1. Ac3O4 in I-43d: r2SCAN+rVV10 total magnetic moment per atom 0.1 μB per atom
2. B1 cadmium(II) selenide: r2SCANh total magnetic moment per atom 0.0 μB per atom
3. Sn2Sb2Te2Se3 in P-3m1: r2SCAN total magnetic moment per atom 0.0 μB per atom
4. O8 Sn1 Te3 in Ia3̄: HSE06 total magnetic moment per atom 0.0 μB per atom
5. Pt1 Rh1 in R3̄m: r2SCAN total magnetic moment per atom 0.0 μB per atom
6. Co3 Ge3 Mn2 V1 in Amm2: r2SCAN total magnetic moment per atom 1.4 μB per atom
7. Be2 C1 Ga1 in R3̄m: r2SCAN total magnetic moment per atom 0.0 μB per atom
8. Ru1 Si2 Zr1 in Cmcm: r2SCAN total magnetic moment per atom 0.0 μB per atom
9. Ir5 Li3 Ni1 Zn1 in Amm2: r2SCAN total magnetic moment per atom 0.0 μB per atom
10. HfVO3 in Pna21: r2SCAN+U total magnetic moment per atom 0.0 μB per atom
11. Cu2 O5 Y2 in Pmmn: r2SCAN+U total magnetic moment per atom 0.0 μB per atom
12. alpha-strontium metagermanate: r2SCAN total magnetic moment per atom 0.0 μB per atom
13. Al1 Bi2 Cs2 in Pnma: r2SCAN+rVV10 total magnetic moment per atom 0.0 μB per atom
14. C1 Ta3 Zr3 in Fd3̄m: r2SCAN total magnetic moment per atom 0.0 μB per atom
15. Ga2 Pd1 in Fm3̄m: LDA total magnetic moment per atom 0.0 μB per atom
16. ordered SnTe₀.₂S₀.₈ in Cmc2₁: HSEsol total magnetic moment per atom 0.0 μB per atom
17. Ir1 O9 V3 in C2/c: r2SCAN+U+rVV10 total magnetic moment per atom 0.0 μB per atom
18. Al4 Co4 Fe4 Ga1 Si3 in P4̄3m: r2SCAN total magnetic moment per atom 0.0 μB per atom
19. Ag2 S4 Si1 Sr1 in I222: r2SCANh total magnetic moment per atom 0.0 μB per atom
20. La10 Pb1 S16 in P4̄: r2SCAN total magnetic moment per atom 0.0 μB per atom
21. Al1 Os3 Sc2 in P6₃/mmc: r2SCAN total magnetic moment per atom 0.0 μB per atom
22. Mg3 N1 P1 in Pm3̄m: r2SCAN total magnetic moment per atom 0.0 μB per atom
23. I4 Nb2 S3 in C2: r2SCAN+D4 total magnetic moment per atom 0.0 μB per atom
24. half-Heusler ZrCoBi: r2SCAN total magnetic moment per atom 0.0 μB per atom